Calculated properties

Q: What does DFT-r2SCAN give for a Ga atom (bonded to 4 O; 1.74 Å from the defect) at an O vacancy holding two H (charge 0; as two H on metals; the missing O was bonded to 3 Ga; nearest metals Ga at 1.7 Å, Ga at 1.9 Å, Ga at 2.0 Å, Ga at 3.2 Å and Zn at 3.2 Å) in amorphous gallium-zinc oxide (5:1 Ga:Zn) (remark: not checked against measurements; a learned potential made the glass; includes a lasting rearrangement of the glass; with the core hole its sign may differ)?
A: The initial-state contribution to the Ga 1s binding energy shift from the average over Ga atoms in the defect-free film is 0.50 eV and the defect-induced initial-state shift in the Ga 1s binding energy of the same atom is 0.68 eV.

Q: What does DFT-r2SCAN give for a Ga atom (bonded to 5 O; 3.55 Å from the defect) at an O vacancy (charge 0; the missing O was bonded to 2 In, 1 Ga and 1 Zn; nearest metals In at 1.9 Å, Ga at 2.2 Å, Zn at 2.4 Å, In at 2.8 Å and Ga at 3.5 Å) in a-InGaZnO (In:Ga:Zn = 2:3:1) (remark: not checked against measurements; a learned potential made the glass; with the core hole its sign may differ)?
A: The initial-state contribution to the Ga 1s binding energy shift from the average over Ga atoms in the defect-free film is -0.45 eV and the defect-induced initial-state shift in the Ga 1s binding energy of the same atom is 0.17 eV.

Task: estimate the DFT-r2SCAN result for a Ga atom (with a share of the trapped electrons; neighbours O at 1.93, 1.97, 2.05 and 2.09 Å; nearest metal Ga at 2.54 Å; 1.73 Å from the defect) at an O vacancy (charge 0; the missing O was bonded to 2 Ga; nearest metals Ga at 1.7 Å, Ga at 1.7 Å, Zn at 2.7 Å, Ga at 2.9 Å and Zn at 3.1 Å) in a-InGaZnO (In:Ga:Zn = 1:4:1) (remark: not checked against measurements; a learned potential made the glass; with the core hole its sign may differ).
Answer: initial-state contribution to the Ga 1s binding energy shift from the average over Ga atoms in the defect-free film 0.09 eV and defect-induced initial-state shift in the Ga 1s binding energy of the same atom 0.22 eV

Task: estimate the DFT-r2SCAN result for a Ga atom (bonded to 4 O; to 5 O without the defect; 2.05 Å from the defect) at an O vacancy (charge 0; the missing O was bonded to 3 Ga; nearest metals Ga at 1.5 Å, Ga at 1.6 Å, Ga at 2.1 Å, Ga at 3.2 Å and Ga at 3.4 Å) in Ga2O3 with an amorphous structure (remark: not checked against measurements; a learned potential made the glass; with the core hole its sign may differ).
Answer: initial-state contribution to the Ga 1s binding energy shift from the average over Ga atoms in the defect-free film 0.80 eV and defect-induced initial-state shift in the Ga 1s binding energy of the same atom 0.68 eV

Task: estimate the DFT-r2SCAN result for a Ga atom (bonded to 5 O; 3.35 Å from the defect) at an O vacancy (charge +2; the missing O was bonded to 2 In and 1 Ga; nearest metals In at 2.2 Å, In at 2.3 Å, Ga at 2.8 Å, Ga at 3.3 Å and Ga at 3.5 Å) in amorphous indium-gallium oxide (1:2 In:Ga) (remark: not checked against measurements; a learned potential made the glass; includes a lasting rearrangement of the glass; without the cell's charged background, about 0.2 eV higher per unit of positive charge; with the core hole its sign may differ).
Answer: initial-state contribution to the Ga 1s binding energy shift from the average over Ga atoms in the defect-free film 0.23 eV and defect-induced initial-state shift in the Ga 1s binding energy of the same atom 0.16 eV

Task: estimate the DFT-r2SCAN result for a Ga atom (bonded to 4 O; 3.73 Å from the defect) at an O vacancy holding two H (charge +2; as one H on metal and a hydroxyl; the missing O was bonded to 1 In and 2 Ga; nearest metals Ga at 1.8 Å, Ga at 1.9 Å, In at 2.5 Å, Ga at 3.2 Å and Ga at 3.6 Å) in amorphous indium-gallium oxide (1:5 In:Ga) (remark: not checked against measurements; a learned potential made the glass; without the cell's charged background, about 0.2 eV higher per unit of positive charge; with the core hole its sign may differ).
Answer: initial-state contribution to the Ga 1s binding energy shift from the average over Ga atoms in the defect-free film -0.08 eV and defect-induced initial-state shift in the Ga 1s binding energy of the same atom 0.13 eV

Q: What does DFT-r2SCAN give for a Ga atom (bonded to 4 O; 2.95 Å from the defect) at an O vacancy holding one H (charge -1; as H on metal; the missing O was bonded to 2 Ga and 1 Zn; nearest metals Ga at 1.4 Å, Zn at 1.8 Å, Ga at 2.2 Å, Ga at 3.1 Å and Ga at 3.2 Å) in amorphous gallium-zinc oxide (2:1 Ga:Zn) (remark: not checked against measurements; a learned potential made the glass; metals trap two of the electrons; without the cell's charged background, about 0.2 eV higher per unit of positive charge; with the core hole its sign may differ)?
A: The initial-state contribution to the Ga 1s binding energy shift from the average over Ga atoms in the defect-free film is -0.04 eV and the defect-induced initial-state shift in the Ga 1s binding energy of the same atom is 0.07 eV.

Q: What does DFT-r2SCAN give for a Ga atom (bonded to 5 O; to 4 O without the defect; 3.10 Å from the defect) at interstitial H (charge -1; as a hydroxyl; nearest metals In at 2.7 Å, In at 2.9 Å, Ga at 3.1 Å, Ga at 3.2 Å and In at 3.2 Å) in a-InGaZnO (In:Ga:Zn = 1:2:1) (remark: not checked against measurements; a learned potential made the glass; metals trap two of the electrons, and in HSE06 such forms are almost never as stable as charge +1; includes a lasting rearrangement of the glass; without the cell's charged background, about 0.2 eV higher per unit of positive charge; with the core hole its sign may differ)?
A: The initial-state contribution to the Ga 1s binding energy shift from the average over Ga atoms in the defect-free film is -0.07 eV and the defect-induced initial-state shift in the Ga 1s binding energy of the same atom is -0.33 eV.